{"compound": "TiN", "space_group": "Fm-3m", "system": "cleavage through a sheet of interstitial H in the (100) plane, 2.79 H per nm² or 1 per 4 primitive cells of the plane, neutral cell, cut between atomic planes 2.12 Å apart, with Ti and N outermost on both sides, with H on the relaxed surface after cleaving", "method": "r2SCAN", "net Bader charge of hydrogen [e]": -0.50, "d_min(H-Ti) [Å]": 1.747, "z(H) − z(topmost host atom) [Å]": 1.75}
{"compound": "V_O filled by one H in amorphous Sn-Zn-O, Sn:Zn = 1:2", "system": "charge 0, with H bonded to Zn at 1.64 Å, Zn at 1.91 Å, and 2.48 Å from the nearest O", "method": "r2SCAN", "remark": "a learned potential made the glass", "q_Bader(H) [e]": -0.44}